Computed values

r²SCAN+D4 predicts that AgAlSiS4 [I-4, #82] ((001)-plane biaxial strain: +1%) has a static dielectric constant of 7.4.
r2SCAN gives NaAg3ZrSe4 [P-43m, #215] (biaxially strained by +2% in the (111) plane, cell otherwise fixed) a static dielectric constant of 7.2.